First-principles data

According to TASK, the (001) facet of NbAlO4 in P2/c (12.2 Å film) has an ionization potential of 6.85 eV.
At the AM05 level, Sn4SrBaO6 in Amm2 shows a hole effective mass mh* harmonically averaged over directions of 0.269 m0.
According to HSE, Pb at the Mn position in quadruple perovskite Al4Mn3YO12 (1 in 6) (remark: not the ground state; doubtful) has a calculated largest eigenvalue gap in the neighborhood of the Fermi level of 1.496 eV, a calculated energy of the lowest unoccupied state relative to the highest occupied state of 1.169 eV and a net magnetic moment of the simulation cell (spin only) of 19 Bohr magnetons.
According to MS-PBEl, a neutral Se-on-Hg antisite (site 5 of 6) in Hg6ZnSe3Te4 in Cm (42-atom cell, from the pure elements) (remark: doubtful: it includes the strain energy of another functional's geometry) has a formation energy E_f of 1.44 eV.